Computed values

Calculations on Ba₈La₄Cu₃O₆N₆ (space group No. 71) with r²SCAN yield a magnetization M of 0.00 μB/atom.
Calculations on Sr₇HgTa₃₂O₈₈ (space group No. 5) with r²SCAN yield a magnetization M of 0.00 μB/atom.
With r2SCAN+D4, we obtain for CuAl₂O₃(OH) (space group No. 31) a magnetization M of 0.00 μB/atom.
Calculations on Y4O4(O2)F2 (space group R-3m) with r²SCAN yield a magnetization M of 0.00 μB/atom.
Calculations on Cr3MnFe4Al8Si8 (space group Cmm2) with r²SCAN (remark: the magnetic order is undecided) yield a magnetization M of 0.04 μB/atom.
With r2SCAN+U, we obtain for ZnFe₅O₉ (space group No. 14) a magnetization M of 0.00 μB/atom.
With HSE, we obtain for SnGe₅Si₂ (space group No. 82) a magnetization M of 0.00 μB/atom.
With r²SCAN, we obtain for V7Te (space group Im-3m) a magnetization M of 0.00 μB/atom.
With r²SCAN, we obtain for BaCoGa6 (space group P4/mmm) a magnetization M of 0.00 μB/atom.
Calculations on hübnerite (manganese(II) tungstate) with HSE yield a magnetization M of 0.00 μB/atom.
Calculations on AgNb₂Se₄ (space group No. 8) with r²SCAN yield a magnetization M of 0.00 μB/atom.
Calculations on CsHfReN4 (space group Pna21) with r2SCAN+rVV10 yield a magnetization M of 0.00 μB/atom.
With r2SCANh, we obtain for NaAcMg₄Zn₁₂N₁₂ (space group No. 146) a magnetization M of 0.00 μB/atom.
With r²SCAN, we obtain for Pd2TiIn (space group Fm-3m) a magnetization M of 0.00 μB/atom.
With r²SCAN, we obtain for CsNb₃O₆ (space group No. 193) a magnetization M of 0.00 μB/atom.
With r²SCAN, we obtain for YAlAs₂ (space group No. 156) a magnetization M of 0.00 μB/atom.